Calculated properties

At the PBEsol ΔSCF on r2SCAN+rVV10 geometries level, a Bi atom (bonded to 3 Cu of the surface) of reacted BiCl3 (split into Bi (on Cu) and 3 × Cl (on Cu)) on clean (111) surface of copper (coverage 1.14 per nm²) (remark: not checked against measurements; other products may be lower) shows a Bi 4f7/2 BE shift from Bi with 3 bonded Cl neighbors in BiCl<sub>3</sub> vapor (WF of the adsorbate-free surface added) of -5.24 eV.